{"formula": "amorphous In-Ga-Zn oxide (In:Ga:Zn = 1:3:6)", "case": "Zn atom (bonded to 5 O at 1.96 to 2.35 Å), defect-free, quenched sample 3", "xc": "HSE06 on r2SCAN geometries", "remark": "such values missed their lab check; a learned potential made the glass", "zinc-67 quadrupolar coupling C_Q [MHz]": 34.7}
{"formula": "amorphous indium zinc oxide with an atomic In:Zn ratio of 2:1", "case": "Zn atom (bonded to 4 O at 1.91 to 2.03 Å), defect-free, quenched sample 1", "xc": "r²SCAN", "remark": "such values missed their lab check; a learned potential made the glass", "zinc-67 quadrupolar coupling C_Q [MHz]": -21.4, "EFG asymmetry parameter η": 0.12}